Calculated properties

Calculations on the etch step (*Si)SiF3 + HCl(g) → *SiH + SiClF3(g) (HCl breaking the last Si-Si back bond; once the site has reacted with 2 HF) on Si(111), with one H on each top Si atom (1.15 nm² cell) with r²SCAN+rVV10 (remark: not checked against measurements; a better way to the gas may need less; other bonds change too; the product probably lies well above its usual form) yield a desorption energy of the gaseous reaction product of 0.25 eV.